ZrSi2O6 (space group C222), +2.4% biaxial strain in the (001) plane; SevenNet-0 (machine-learned potential); strain energy: 6.304 meV atom⁻¹; average in-plane stress (σ_xx + σ_yy)/2 (tensile > 0): 2.412 GPa
monoclinic Si8C3Ge5 (space group Pm); PET-OMat-S (machine-learned potential); V/N: 18 Å³/atom